First-principles data

Crystal; Symmetry; Functional; Volume [A^3/atom]
NiBiO4; #109; r2SCAN+U; 11.7
Hf2Na6O7; #15; DFT (r2SCAN); 12.6
Sc4C3; I-43d; hybrid DFT (HSE06); 13.3
FeMg3Ge2O8; #26; r2SCAN+U; 11.1